Simulation summary

Ba2Fe3PdAs4 (0 0 1) surface in P4_2/mcm, tetragonal / r2SCAN / work function: 1.23 eV
ZrNbFe4Sn2 (1 1 3) surface in P4/mmm, tetragonal / r2SCAN+rVV10 / work function: 4.19 eV
Th2NiP2 (10-12) surface in P6_3/mmc, hexagonal, no spin / r2SCAN / work function: 2.88 eV
ScNi5 in P6/mmm, (11-21) surface / r2SCAN / work function: 4.44 eV
Sc2Fe3Si (10-10) surface in P6_3/mmc, hexagonal / PBEsol / work function: 3.54 eV
FeIr2B (10-12) surface in P6_3/mmc, hexagonal / r2SCAN / work function: 5.07 eV
HfMn2B4 (1 1 2) surface in Immm, orthorhombic / r2SCAN / work function: 4.36 eV
NiAs-type manganese monoantimonide (20-21) surface / r2SCAN / work function: 4.36 eV
Li2Pd2H (0 1 0) surface in Cmce, orthorhombic / PBEsol / work function: 3.88 eV
Sc3PtZn2 (10-11) surface in P-3m1, trigonal / r2SCAN / work function: 3.43 eV
TaRuAs (1 1 2) surface in Pnma, orthorhombic / r2SCAN / work function: 4.45 eV
Y2CrNiSi4 (1 0 0) surface in Pmmn, orthorhombic / r2SCAN / work function: 4.18 eV
MnCo3Ga4 (1 1 1) surface in P4/mmm, tetragonal / r2SCAN / work function: 4.56 eV
ScAu2In (3 3 1) surface in Fm-3m, cubic / r2SCAN / work function: 4.34 eV
NbMoMnB2 (3 1 0) surface in P4/mbm, tetragonal / r2SCAN / work function: 4.17 eV
HfTi2C3 (0 1 0) surface in Immm, orthorhombic / r2SCAN / work function: 4.41 eV